Computed values

At the DFT-r2SCAN level, LiAgB2S4 [I-4] shows a bulk modulus K of 86 GPa. At the r2SCAN+rVV10 level, SnGeTe2 [No. 11] shows a bulk modulus K of 25 GPa.